Calculated properties

the gas-phase dissociative electron attachment e⁻ + PtMe3(OH) → PtMe2(OH) + CH3⁻ was studied in PBE0-D3(BJ)//ωB97X-D3(BJ) (remark: not checked against measurements), where its 0 K thermochemical threshold energy equals 2.11 eV.
the gas-phase dissociative ionization e⁻ + PH2(NMe2) → PH2⁺ + NMe2 + 2 e⁻ was studied in r2SCAN-D4//ωB97X-D3(BJ) (remark: not checked against measurements), where its 0 K thermochemical threshold energy equals 12.63 eV.